crystal	case	method	remark	NQCC C_Q for ¹⁷O [MHz]
amorphous InGaZnO₄ (a-InGaZnO₄)	O atom (bonded to 1 Ga and 2 Zn; to 1 Ga and 3 Zn without the defect; 2.71 Å from the defect) at an O vacancy (charge 0; the missing O was bonded to 1 In, 1 Ga and 1 Zn; nearest metals In at 1.6 Å, Ga at 1.7 Å, Zn at 2.2 Å, Zn at 3.0 Å and Ga at 3.6 Å)	HSE06 on r2SCAN geometries	such values missed their lab check; a learned potential made the glass	3.54